DFT results

cubic ZnO₂, Ge_Zn center, 1/8 substitution by HSE06 => cell length a 4.946 Å, mean dopant–neighbour distance over the 6 closest atoms 2.270 Å, relative change in volume per atom 3.777 %
NbMoN₂ in P3̄1m by HSE12 => computed energy band gap 0.00 eV
Ga₃Bi in P4mm, In_Bi center, 1/8 substitution by PBEsol (remark: doubtful: it relaxed to a cell whose proportions differ from the given one's by over 8%) => density of states within about 0.4 eV of the Fermi energy 0.450 states/eV per atom
WIr₂Rh in Amm2 by r2SCAN => cell length a 4.381 Å, b-axis lattice constant 5.488 Å, lattice constant c 9.521 Å
Pd5AgSi in P4/mmm, Pt substituting for Pd (12-fold site), 1 in 20 by TM => density of states within about 0.4 eV of the Fermi energy 0.585 states/eV per atom
SrScHfPt₂(100) in I4̄m2, 6.8 Å slab by HSE06 => computed energy band gap 0.00 eV
Co5Ni in P-62m, (10-10) surface, 14.8 Å film by r2SCAN+rVV10 => surface energy per unit area 2.90 J/m^2
Pt₅Zn₄Ga in P4/mmm by r2SCAN => ΔH_f -0.62 eV per atom
InAl₃P₂Sb₂(112̄0) in P3m1, 4.2 Å slab by HSE06 => VBM depth below vacuum 5.88 eV
Mn₂GaB₂ in Cmmm by PBEsol => cell length a 2.880 Å, b-axis lattice constant 11.17 Å, lattice constant c 2.813 Å, density 7.383 g/cm3, mean nearest-neighbour distance 2.003 Å, Ga–neighbour distance averaged over the 2 closest atoms 2.314 Å
rutile-type RuO₂ by MACE-MPA-0 (machine-learned potential) => Hill-averaged shear modulus G_H 71.20 GPa, aggregate Young's modulus Y (VRH) 193.4 GPa, single-crystal elastic constant C11 261.1 GPa, single-crystal elastic constant C12 187.8 GPa, single-crystal elastic constant C13 203.7 GPa, single-crystal elastic constant C33 368.8 GPa
CaScCu₂Ga₂ in P3̄m1 by HSE06 => density of states within about 0.4 eV of the Fermi energy 0.363 states/eV per atom
eulytite (Bi₄Si₃O₁₂), Cd_Si center, 1/6 substitution by LDA (remark: doubtful: it includes the strain energy of another functional's geometry) => ΔE_sub 9.58 eV
PtPdAg₁₄ in Amm2, neutral Pt_Ag center (site 2 of 7), 32-atom host supercell by HSE06 => density of states within about 0.4 eV of the Fermi energy 0.251 states/eV per atom
La₂GeI₂ in R3̄m, Te_I center, 12.5% Te doping by HSE06 => computed largest eigenvalue gap in the neighborhood of the Fermi level 0.503 eV, computed energy separation between the highest filled and lowest empty states 0.000 eV
CaPdCuGa in R3m by PET-OMAD-S (machine-learned potential) => lowest Γ-point phonon frequency excluding acoustic modes (imaginary reported as negative) 66.09 cm-1